Relaxed structures from a DFT study of Ga on Hf's site near the interface of amorphous HfO2 on amorphous InGa3Zn2O8

They can include metastable forms and reference structures, such as a clean host or a free molecule. Learned potentials proposed many of the starting structures, and made any amorphous part.

A periodic cell (Ga31Hf39In10O160Zn20, charge -1), relaxed in r2SCAN:
260
Lattice="11 0 0 0 11 0 0 0 25.96" pbc="T T T"
O 6.266 8.386 0.022
Ga 0.847 4.845 0.186
O 0.625 1.339 0.38
Ga 1.81 9.355 0.559
O 4.502 5.741 0.735
O 4.286 10.982 0.666
O 0.526 8.053 0.809
O 10.257 5.83 0.947
O 3.447 8.453 0.928
Zn 4.761 1.887 0.978
In 9.73 2.436 1.092
O 7.681 9.97 1.319
Zn 7.27 0.858 1.711
O 1.823 5.513 1.669
O 7.172 5.864 1.693
Zn 7.069 7.972 1.806
In 9.78 9.823 1.822
O 1.035 10.367 1.935
Ga 1.402 1.295 2.133
O 6.209 2.616 2.134
Zn 5.707 4.575 2.083
Ga 4.51 9.766 2.104
O 3.155 2.035 2.175
Ga 0.5 6.775 2.262
O 9.037 7.798 2.316
O 0.584 3.038 2.38
O 9.338 0.861 2.473
O 8.879 3.716 2.548
Ga 8.883 5.601 2.515
In 3.468 6.777 2.484
Zn 2.63 3.853 2.689
O 5.236 8.075 2.902
O 5.773 0.053 3
O 1.697 7.851 3.164
O 4.241 4.911 3.376
O 3.334 10.173 3.462
Zn 7.549 2.845 3.627
O 10.573 5.798 3.552
Zn 4.053 1.011 3.7
Ga 1.5 9.659 3.74
Ga 0.17 4.076 3.888
O 10.335 9.647 3.974
O 1.184 0.761 4.065
O 8.135 6.078 4.246
In 10.099 0.803 4.512
O 1.903 4.294 4.546
In 9.098 7.941 4.479
Ga 6.757 10.633 4.478
O 7.137 8.871 4.682
Ga 5.484 7.858 4.775
O 8.026 0.976 4.927
O 3.484 6.914 4.891
O 10.252 2.973 5.034
O 6.585 3.576 5.067
Ga 3.467 5.065 5.166
O 3.695 1.946 5.279
Ga 7.233 5.191 5.538
O 1.69 9.353 5.611
O 5.9 6.409 5.793
O 5.902 0.2 6.005
In 1.94 1.161 6.042
Zn 5.074 2.898 6.164
Ga 2.817 8.044 6.173
O 9.908 7.836 6.378
O 4.629 8.666 6.388
O 10.847 0.306 6.549
Zn 0.072 9.311 6.699
Ga 7.484 1.081 6.773
Ga 10.506 3.399 6.806
O 4.054 4.514 6.831
O 8.063 5.166 7.198
Ga 4.803 10.338 7.171
O 1.095 2.601 7.315
O 10.636 5.136 7.302
O 3.098 10.995 7.445
O 6.345 2.318 7.542
O 9.142 2.302 7.547
Ga 9.187 6.637 7.583
Zn 5.791 7.138 7.559
O 2.122 7.456 7.767
O 8.362 10.749 7.773
O 7.576 7.71 8.023
Ga 9.966 0.629 8.211
Zn 0.994 5.916 8.3
In 7.763 3.61 8.62
Ga 4.241 4.683 8.745
O 0.441 9.819 8.67
O 5.851 10.373 8.666
Ga 7.508 9.359 8.837
Ga 2.245 10.329 8.948
Zn 1.789 2.676 9.029
O 4.612 6.65 8.996
Zn 5.479 1.605 9.162
O 3.785 2.9 9.166
O 10.281 6.92 9.183
O 6.066 4.63 9.382
Ga 2.931 7.392 9.534
O 2.409 5.471 9.639
O 3.506 9.193 9.652
O 1.961 0.786 9.984
O 9.957 1.013 10.045
O 7.244 2.015 10.025
Ga 10.756 8.693 10.024
O 8.978 9.351 10.109
O 8.979 4.124 10.354
O 6.439 8.697 10.459
Ga 9.605 5.848 10.614
In 6.246 6.394 10.596
O 1.382 7.844 10.64
O 4.87 0.75 10.742
Ga 4.979 9.909 10.653
O 1.171 3.151 10.779
Ga 8.342 0.89 10.992
O 8.22 6.875 11.075
Zn 0.522 0.446 11.179
In 3.325 1.999 11.219
Ga 1.878 4.813 11.434
Zn 7.207 3.396 11.461
Ga 7.962 8.769 11.641
O 10.994 5.335 11.691
O 3.552 3.994 11.801
O 0.087 9.603 11.859
In 10.268 3.158 11.992
O 4.695 6.81 12.002
O 7.764 10.645 12.198
O 6.454 4.823 12.269
O 4.736 9.596 12.44
O 8.268 2.106 12.488
Ga 1.151 8.04 12.519
Ga 4.713 5.077 12.65
O 10.911 1.296 12.827
O 2.757 0.917 12.907
O 2.081 6.275 12.872
Zn 5.667 8.112 13.212
O 7.579 8.163 13.319
O 1.218 3.695 13.371
O 10.607 7.431 13.437
Zn 10.266 10.388 13.435
Zn 3.488 10.231 13.635
O 9.647 4.21 13.776
Hf 0.214 5.514 13.872
O 2.187 8.607 14.036
Hf 7.377 0.897 14.08
Hf 1.525 1.914 14.104
O 4.402 5.157 14.473
Zn 8.893 7.459 14.517
O 5.723 2.273 14.686
Hf 3.213 6.861 14.705
O 8.839 10.703 14.723
O 4.892 7.991 14.989
O 0.449 10.705 15.021
O 6.051 10.738 15.247
O 8.461 2.144 15.335
Ga 5.619 4.035 15.322
O 1.632 5.674 15.367
O 2.98 2.492 15.485
O 3.261 10.668 15.521
O 7.164 5.043 15.594
O 9.995 5.966 15.6
Hf 8.959 4.139 15.738
O 0.422 2.087 15.802
Hf 9.9 0.826 16.103
Hf 4.566 1.116 16.055
O 7.91 7.951 16.122
Hf 1.576 9.449 16.111
Hf 6.123 8.919 16.42
O 2.701 7.668 16.581
O 10.973 8.113 16.698
O 10.896 4.102 17.002
Hf 1.78 2.993 17.142
O 5.302 4.011 17.132
Hf 0.623 6.194 17.059
O 5.458 7.221 17.546
O 10.071 10.38 17.509
O 5.882 1.233 17.597
O 8.383 4.285 17.7
Hf 9.099 8.499 17.72
Hf 6.767 5.621 17.808
O 9.464 1.818 17.883
O 3.44 1.882 17.879
O 7.46 9.731 17.889
O 2.117 10.091 17.872
O 2.12 4.836 18.004
O 4.916 9.712 17.959
Hf 3.654 8.082 18.424
O 0.995 1.798 18.586
O 8.197 6.856 18.657
Hf 5.216 2.842 18.819
Hf 10.001 3.644 18.852
O 10.707 5.762 18.885
O 1.623 7.516 18.98
Hf 6.356 10.945 19.205
Hf 10.021 0.418 19.256
Hf 2.621 0.501 19.298
O 6.049 4.769 19.465
O 10.099 8.435 19.535
O 3.807 6.453 19.663
O 6.872 2.094 19.792
Hf 1.743 5.625 19.908
O 4.575 0.939 19.987
O 3.209 9.419 20.091
O 8.311 10.808 20.123
O 8.816 4.528 20.243
O 0.734 10.781 20.167
O 0.679 3.915 20.316
O 4.119 3.45 20.438
Hf 9.422 6.504 20.418
O 9.804 2.089 20.457
Hf 0.934 8.767 20.498
O 6.094 9.752 20.927
O 2.317 1.599 21.136
Hf 4.71 5.327 21.178
Hf 7.581 3.261 21.266
O 0.371 6.793 21.258
O 8.014 7.689 21.306
Hf 0.514 2.306 21.508
O 2.623 5.595 21.739
Hf 8.056 9.631 21.803
Hf 4.328 9.047 21.858
O 10.218 9.478 21.922
Hf 4.165 2.009 21.997
O 6.607 4.899 21.996
O 5.26 7.184 22.01
O 2.246 8.441 22.152
O 6.187 2.14 22.495
O 9.108 5.717 22.458
O 4.191 10.962 22.521
O 8.668 2.815 22.927
O 4.207 3.975 22.904
Hf 7.213 6.674 22.938
O 0.442 3.477 23.118
Hf 1.6 6.761 23.069
O 0.394 0.932 23.229
O 7.166 8.705 23.493
O 8.63 10.765 23.489
Hf 10.618 10.152 23.726
Hf 9.628 4.383 23.859
O 3.142 1.713 24.018
O 0.285 8.203 23.953
O 4.258 8.923 24.017
Hf 7.084 2.2 24.389
O 3.076 6.365 24.404
O 0.286 5.79 24.509
O 5.769 5.967 24.461
Hf 3.906 10.861 24.559
O 6.053 0.311 24.683
Hf 1.242 2.177 24.654
O 8.454 6.586 24.725
Hf 4.118 4.483 24.786
O 7.998 3.938 25.04
O 1.918 10.288 24.959
Hf 7.469 9.952 25.152
O 5.401 3.001 25.393
Hf 10.168 7.36 25.397
Hf 4.613 7.455 25.36
O 10.647 3.496 25.518
O 2.305 3.822 25.465
O 9.578 9.419 25.506
Zn 7.179 5.492 25.798
O 8.191 1.293 25.883

A periodic cell (Ga31Hf39In10O160Zn20, net moment 1 μB), relaxed in r2SCAN:
260
Lattice="11 0 0 0 11 0 0 0 25.96" pbc="T T T"
O 6.255 8.387 0.014
Ga 0.855 4.844 0.174
O 0.627 1.339 0.389
Ga 1.798 9.366 0.552
O 4.505 5.741 0.739
O 4.281 10.985 0.668
O 10.265 5.842 0.948
O 0.463 8.109 0.855
O 3.428 8.451 0.912
Zn 4.762 1.889 0.971
In 9.739 2.43 1.095
O 7.688 9.954 1.313
Zn 7.277 0.842 1.709
O 1.82 5.512 1.665
O 7.173 5.851 1.699
Zn 7.064 7.961 1.776
In 9.787 9.791 1.815
Zn 5.687 4.574 2.047
O 1.06 10.377 1.954
Ga 1.41 1.295 2.132
O 6.202 2.621 2.143
Ga 4.497 9.768 2.094
O 3.161 2.032 2.185
Ga 0.504 6.775 2.264
O 8.997 7.774 2.349
O 0.593 3.032 2.398
O 9.341 0.842 2.468
Ga 8.887 5.609 2.522
In 3.467 6.762 2.453
O 8.896 3.718 2.559
Zn 2.622 3.847 2.7
O 5.228 8.073 2.867
O 5.78 0.053 2.996
O 1.714 7.845 3.161
O 4.237 4.899 3.384
O 3.356 10.161 3.495
Zn 7.528 2.88 3.611
O 10.584 5.802 3.56
Zn 4.065 1.015 3.7
Ga 1.515 9.654 3.736
Ga 0.16 4.074 3.894
O 10.314 9.624 3.982
O 1.177 0.753 4.079
O 8.167 6.033 4.292
In 10.087 0.785 4.496
In 9.057 7.937 4.496
Ga 6.747 10.636 4.484
O 1.896 4.28 4.576
Ga 5.445 7.856 4.723
O 7.095 8.869 4.718
O 8.027 0.956 4.944
O 3.486 6.904 4.891
O 10.249 2.959 5.043
O 6.628 3.523 5.141
Ga 3.47 5.05 5.172
O 3.695 1.963 5.277
Ga 7.225 5.172 5.565
O 1.637 9.322 5.606
O 5.892 6.407 5.735
O 5.882 0.233 6.004
In 1.913 1.227 6.019
Ga 2.773 8.026 6.144
Zn 5.062 2.893 6.192
O 4.591 8.682 6.375
O 9.758 7.882 6.456
O 10.813 0.313 6.561
Zn 0.022 9.309 6.683
Ga 7.464 1.125 6.764
Ga 10.458 3.389 6.81
O 4.067 4.517 6.86
Ga 4.755 10.373 7.136
O 1.063 2.626 7.332
O 10.557 5.132 7.313
O 7.962 5.177 7.282
O 3.05 0.02 7.41
Zn 5.684 7.213 7.432
O 6.311 2.316 7.609
O 9.086 2.312 7.572
Ga 9.142 6.606 7.631
O 2.058 7.416 7.725
O 8.306 10.759 7.786
Ga 9.928 0.626 8.204
O 7.436 7.639 8.217
Zn 0.96 5.861 8.286
In 7.711 3.608 8.699
O 0.418 9.794 8.665
O 5.778 10.409 8.667
Ga 4.216 4.662 8.794
Ga 7.481 9.4 8.844
O 4.575 6.662 8.913
Ga 2.208 10.328 8.902
Zn 1.801 2.626 9.027
Zn 5.472 1.578 9.22
O 3.807 2.844 9.174
O 10.232 6.888 9.225
Ga 2.877 7.381 9.459
O 6.023 4.621 9.577
O 2.413 5.442 9.599
O 3.479 9.174 9.578
O 1.974 0.759 9.987
O 9.927 1.005 10.03
Ga 10.754 8.668 10.025
O 7.178 2.056 10.121
O 8.976 9.321 10.102
In 6.329 6.61 10.239
O 8.89 4.15 10.458
O 6.453 8.797 10.474
O 1.382 7.817 10.622
Ga 4.92 9.897 10.597
Ga 9.592 5.857 10.697
O 4.86 0.722 10.813
O 1.224 3.132 10.781
Ga 8.332 0.926 11.018
Zn 0.502 0.405 11.135
O 8.18 6.857 11.189
In 3.304 2.013 11.263
Ga 1.911 4.813 11.437
Zn 7.269 3.49 11.625
O 3.611 4.042 11.719
O 0.025 5.302 11.681
Ga 7.992 8.817 11.66
O 5.071 6.68 11.921
O 0.081 9.574 11.851
In 10.328 3.132 12.035
O 7.726 10.662 12.199
O 4.613 9.436 12.367
O 8.382 2.088 12.505
Ga 1.169 8.026 12.518
Ga 4.793 5.033 12.658
O 10.984 1.258 12.793
O 2.145 6.285 12.847
O 2.833 0.896 12.944
O 6.336 4.192 13.043
Zn 5.71 8.053 13.17
O 7.613 8.207 13.346
O 1.266 3.665 13.352
O 10.612 7.386 13.393
Zn 10.331 10.404 13.453
Zn 3.513 10.192 13.662
O 9.695 4.206 13.786
Hf 0.261 5.491 13.88
O 2.174 8.6 14.042
Hf 7.397 0.896 14.108
Hf 1.55 1.869 14.133
O 4.391 5.199 14.483
Zn 8.952 7.445 14.554
O 5.751 2.165 14.72
Hf 3.234 6.848 14.74
O 8.896 10.705 14.722
O 4.92 8.007 14.928
O 0.529 10.779 15.017
Ga 5.804 4.037 15.076
O 6.093 10.686 15.232
O 8.474 2.148 15.348
O 1.655 5.655 15.377
O 2.978 2.452 15.491
O 3.311 10.63 15.527
O 7.277 5.102 15.587
O 10.049 5.969 15.595
O 0.395 2.16 15.778
Hf 9.029 4.131 15.772
Hf 9.927 0.846 16.114
Hf 4.594 1.115 16.066
O 7.933 7.958 16.111
Hf 1.59 9.459 16.126
Hf 6.145 8.921 16.421
O 2.713 7.675 16.587
O 10.992 8.123 16.677
O 5.44 3.962 16.991
O 10.93 4.128 17.029
Hf 1.803 3.014 17.141
Hf 0.659 6.213 17.076
O 5.454 7.216 17.499
O 10.12 10.386 17.501
O 5.917 1.216 17.593
O 8.419 4.282 17.71
Hf 6.783 5.616 17.721
Hf 9.115 8.505 17.721
O 9.487 1.822 17.89
O 3.48 1.915 17.88
O 7.487 9.736 17.882
O 2.152 10.099 17.873
O 2.158 4.851 18.01
O 4.946 9.709 17.968
Hf 3.671 8.093 18.428
O 1.03 1.801 18.559
O 8.221 6.856 18.632
Hf 5.268 2.881 18.747
Hf 10.024 3.648 18.868
O 10.73 5.773 18.893
O 1.632 7.524 18.972
Hf 6.372 10.955 19.208
Hf 10.037 0.412 19.259
Hf 2.652 0.518 19.295
O 6.038 4.8 19.387
O 10.112 8.451 19.532
O 3.822 6.477 19.663
O 6.892 2.112 19.775
Hf 1.756 5.631 19.913
O 4.601 0.934 19.984
O 3.223 9.425 20.091
O 8.324 10.815 20.125
O 0.756 10.793 20.165
O 0.703 3.913 20.316
O 8.836 4.531 20.253
O 4.17 3.449 20.404
Hf 9.427 6.51 20.409
O 9.831 2.087 20.456
Hf 0.95 8.777 20.499
O 6.11 9.75 20.926
O 2.342 1.608 21.125
Hf 4.734 5.324 21.141
Hf 7.607 3.247 21.266
O 0.38 6.797 21.258
O 8.025 7.688 21.304
Hf 0.538 2.301 21.512
O 2.644 5.596 21.733
Hf 8.064 9.631 21.799
Hf 4.345 9.046 21.854
O 10.235 9.477 21.923
Hf 4.2 2.007 21.961
O 6.625 4.898 21.956
O 5.273 7.179 22.009
O 2.258 8.44 22.147
O 6.215 2.135 22.494
O 9.114 5.72 22.474
O 4.209 10.963 22.517
O 8.694 2.797 22.926
O 4.226 3.965 22.878
Hf 7.214 6.672 22.931
O 0.468 3.473 23.121
Hf 1.61 6.762 23.059
O 0.406 0.933 23.226
O 7.156 8.708 23.48
O 8.633 10.765 23.486
Hf 10.628 10.154 23.725
Hf 9.65 4.367 23.845
O 3.157 1.718 24.019
O 0.314 8.21 23.968
O 4.254 8.922 24.013
Hf 7.098 2.2 24.39
O 3.079 6.351 24.401
O 0.292 5.791 24.506
O 5.77 5.956 24.458
Hf 3.916 10.867 24.55
O 6.06 0.312 24.692
Hf 1.259 2.167 24.657
O 8.44 6.632 24.738
Hf 4.125 4.469 24.755
O 8.006 3.951 25.018
O 1.917 10.308 24.96
Hf 7.472 9.939 25.137
Hf 4.607 7.449 25.343
O 5.413 3.005 25.395
Hf 10.172 7.357 25.386
O 10.654 3.495 25.521
O 2.315 3.819 25.464
O 9.575 9.419 25.494
Zn 7.192 5.496 25.794
O 8.194 1.308 25.9

A periodic cell (Ga31Hf39In10O160Zn20, charge -1), relaxed in r2SCAN:
260
Lattice="11 0 0 0 11 0 0 0 25.96" pbc="T T T"
O 6.238 8.419 0.033
Ga 0.841 4.84 0.193
O 0.616 1.336 0.367
Ga 1.801 9.35 0.548
O 4.501 5.745 0.744
O 4.259 10.976 0.658
O 0.484 8.082 0.848
O 3.428 8.447 0.921
Zn 4.762 1.876 0.968
O 10.266 5.828 0.955
In 9.724 2.425 1.081
O 7.703 9.953 1.332
Zn 7.281 0.845 1.705
O 1.826 5.509 1.674
O 7.174 5.852 1.705
Zn 7.077 7.961 1.785
In 9.801 9.794 1.815
O 1.065 10.373 1.933
Ga 1.412 1.293 2.113
O 6.218 2.601 2.13
Zn 5.715 4.556 2.074
Ga 4.505 9.754 2.081
O 3.166 2.023 2.17
Ga 0.513 6.773 2.272
O 9.03 7.77 2.324
O 0.607 3.038 2.373
O 9.369 0.842 2.453
O 8.894 3.706 2.549
Ga 8.896 5.593 2.513
In 3.476 6.748 2.478
Zn 2.645 3.835 2.701
O 5.241 8.062 2.866
O 5.78 0.039 2.963
O 1.721 7.845 3.162
O 4.261 4.87 3.377
O 3.368 10.152 3.479
Zn 7.556 2.83 3.615
O 10.595 5.791 3.561
Zn 4.071 1.001 3.693
Ga 1.528 9.657 3.729
Ga 0.197 4.07 3.885
O 10.348 9.619 3.964
O 1.213 0.745 4.055
O 8.171 6.046 4.258
Ga 6.776 10.616 4.429
In 10.125 0.781 4.485
In 9.103 7.923 4.48
O 1.926 4.278 4.571
Ga 5.494 7.837 4.717
O 7.14 8.854 4.674
O 8.049 0.952 4.886
O 3.508 6.868 4.86
O 10.305 2.936 5.02
O 6.62 3.53 5.091
Ga 3.513 5.018 5.182
O 3.705 1.972 5.254
Ga 7.253 5.158 5.529
O 1.691 9.309 5.595
O 5.912 6.381 5.724
O 5.901 0.21 5.934
In 1.96 1.176 6.027
Ga 2.816 7.998 6.118
Zn 5.093 2.859 6.189
O 4.637 8.638 6.346
O 9.816 7.861 6.426
O 10.888 0.285 6.509
Ga 7.5 1.058 6.727
Zn 0.085 9.276 6.687
Ga 10.545 3.36 6.79
O 4.119 4.495 6.87
Ga 4.824 10.326 7.105
O 8.046 5.144 7.21
O 10.652 5.109 7.238
O 3.137 0 7.402
O 1.119 2.568 7.364
Zn 5.712 7.156 7.443
O 9.16 2.277 7.497
O 6.365 2.268 7.551
Ga 9.213 6.577 7.604
O 2.163 7.339 7.698
O 8.403 10.72 7.698
Ga 10.008 0.617 8.146
O 7.479 7.575 8.171
Zn 1.033 5.808 8.278
In 7.784 3.558 8.585
O 0.566 9.752 8.604
O 5.905 10.358 8.569
Ga 4.279 4.602 8.825
Ga 7.546 9.35 8.775
Ga 2.324 10.315 8.918
O 4.659 6.594 8.966
Zn 1.837 2.583 9.082
Zn 5.609 1.412 9.191
O 3.877 2.799 9.177
O 10.357 6.828 9.158
Ga 2.939 7.348 9.446
O 3.597 9.13 9.542
O 6.132 4.536 9.591
O 2.482 5.399 9.608
O 10.14 0.993 9.947
O 9.065 9.188 9.906
O 2.097 0.723 10.031
O 7.356 1.937 9.98
Ga 10.86 8.668 9.973
O 8.969 4.141 10.322
In 6.416 6.551 10.269
O 6.516 8.763 10.481
Ga 9.705 5.812 10.62
O 1.469 7.787 10.601
Ga 4.95 9.798 10.733
O 4.996 0.623 10.832
O 1.303 3.114 10.839
Ga 8.546 0.923 10.922
O 8.303 6.807 11.125
Zn 0.628 0.384 11.206
In 3.486 2.002 11.226
Zn 7.347 3.491 11.348
Ga 2.005 4.806 11.464
Ga 8.138 8.72 11.569
O 0.089 5.27 11.679
O 3.69 4.021 11.783
O 0.116 9.563 11.755
O 8.315 10.538 12.041
In 10.441 3.14 12.126
O 5.458 6.358 12.098
O 8.531 2.142 12.394
O 4.508 9.199 12.403
Ga 1.168 8.102 12.497
Ga 5.036 4.743 12.794
O 2.162 6.313 12.846
O 0.09 1.215 12.89
O 6.302 3.414 12.915
O 2.985 1.015 12.953
Zn 5.811 7.958 13.225
O 10.642 7.404 13.35
O 7.694 8.254 13.286
Zn 9.861 10.56 13.324
O 1.218 3.654 13.448
Zn 3.576 10.236 13.664
O 9.606 4.352 13.788
Hf 0.237 5.524 13.876
Hf 7.213 1.733 14.074
O 2.126 8.647 14.077
Hf 1.651 1.838 14.187
O 4.313 5.114 14.464
Zn 9.021 7.649 14.519
O 8.368 0.211 14.652
Hf 3.155 6.865 14.681
O 4.9 7.83 14.95
O 10.862 10.404 15.038
O 5.433 2.104 15.09
O 5.634 10.48 15.187
O 2.719 0.018 15.344
O 8.363 2.554 15.401
O 1.62 5.691 15.386
O 2.877 2.858 15.585
Ga 4.57 3.685 15.566
O 10.057 6.136 15.6
Hf 8.811 4.512 15.779
O 7.133 5.481 15.807
O 0.457 1.842 15.858
Hf 9.662 0.896 16.055
O 7.979 8.234 16.051
Hf 1.332 9.494 16.058
Hf 4.486 0.615 16.326
Hf 6.058 8.851 16.352
O 2.553 7.719 16.564
O 10.874 8.176 16.842
O 10.831 4.117 16.967
Hf 0.615 6.281 17.082
Hf 1.619 2.997 17.227
O 5.141 4.102 17.234
O 4.544 9.834 17.526
O 9.757 10.472 17.518
O 5.35 7.311 17.619
O 5.857 1.203 17.714
O 8.289 4.325 17.746
Hf 6.639 5.645 17.8
Hf 8.951 8.562 17.795
O 1.891 10.192 17.835
O 3.32 1.854 17.932
O 9.38 1.894 17.87
O 2.054 4.838 18.035
O 7.176 9.648 18.041
Hf 3.537 8.12 18.376
O 0.848 1.815 18.715
O 8.1 6.881 18.651
Hf 9.899 3.694 18.834
Hf 5.137 2.838 18.866
O 10.647 5.79 18.87
O 1.562 7.532 18.987
Hf 10.031 0.517 19.22
Hf 2.548 0.485 19.339
Hf 6.416 0.052 19.357
O 6.002 4.705 19.539
O 10.029 8.45 19.58
O 3.747 6.472 19.664
O 6.843 2.112 19.839
Hf 1.698 5.641 19.927
O 4.541 0.948 20.029
O 3.236 9.459 20.017
O 0.674 10.781 20.22
O 8.342 10.846 20.169
O 0.616 3.958 20.338
O 8.756 4.575 20.258
Hf 9.371 6.523 20.417
O 9.712 2.147 20.467
O 4.028 3.454 20.461
Hf 0.836 8.772 20.514
O 6.096 9.794 20.993
O 2.263 1.604 21.154
Hf 4.676 5.337 21.168
Hf 7.541 3.309 21.284
O 0.324 6.797 21.275
O 7.972 7.699 21.319
Hf 0.456 2.336 21.487
O 2.588 5.598 21.752
Hf 4.301 9.049 21.843
Hf 8.072 9.637 21.837
Hf 4.115 2.019 22.014
O 6.562 4.924 22.042
O 5.232 7.202 22.012
O 10.212 9.438 21.976
O 2.23 8.446 22.106
O 6.143 2.157 22.51
O 9.073 5.729 22.475
O 4.137 10.96 22.517
O 8.623 2.838 22.944
O 4.174 3.989 22.915
Hf 7.191 6.686 22.952
O 0.4 3.485 23.117
Hf 1.59 6.772 23.073
O 0.367 0.944 23.229
O 7.181 8.714 23.523
O 8.635 10.781 23.508
Hf 10.632 10.16 23.759
Hf 9.601 4.396 23.873
O 3.122 1.717 24.027
O 0.313 8.211 23.991
O 4.241 8.922 24.003
Hf 7.061 2.205 24.388
O 3.058 6.375 24.416
O 0.276 5.792 24.512
O 5.757 5.981 24.477
Hf 3.887 10.861 24.55
Hf 1.218 2.188 24.638
O 6.031 0.314 24.68
O 8.448 6.578 24.749
Hf 4.101 4.493 24.791
O 1.891 10.283 24.947
O 7.991 3.925 25.079
Hf 7.469 9.974 25.165
O 5.385 3.011 25.4
Hf 10.165 7.354 25.403
Hf 4.601 7.467 25.357
O 10.636 3.5 25.522
O 2.292 3.825 25.465
O 9.577 9.417 25.509
Zn 7.161 5.484 25.807
O 8.172 1.272 25.878
